With PBEsol, we obtain for ScCu2Al3 in P6/mmm an electronic density of states near the Fermi level (within about 0.2 eV) of 0.290 states/eV per atom, a polycrystalline shear modulus in the Voigt-Reuss-Hill approximation of 78.06 GPa, an E_Hill of 189.3 GPa, a c11 of 199.0 GPa, a c12 of 51.48 GPa and a c13 of 63.97 GPa. With HSE12, we obtain for hexagonal HfTi2B6 in No. 191 (fixed HfZr2B6 cell) an electronic density of states near the Fermi level (within about 0.2 eV) of 0.109 states/eV per atom. Calculations on tetragonal perovskite SRO in No. 140 (ε_biax = +0.5% in the (110) plane) with PBEsol yield an electronic density of states near the Fermi level (within about 0.2 eV) of 0.512 states/eV per atom, a spin polarization near EF of -17.48 %, a largest atomic spin magnetic moment of 0.977 μ_B, a ΔE vs. the undeformed cell of 0.655 meV atom⁻¹ and an average in-plane stress (tensile positive) of 1.849 GPa. Experiment gives unstrained SrRuO3 (perovskite, Pnma) an ordered moment of 1.4 μB (for Ru, neutron diffraction). Calculations on orthorhombic LuCu4Ga in No. 65 with r2SCAN+SOC yield an electronic density of states near the Fermi level (within about 0.2 eV) of 0.428 states/eV per atom.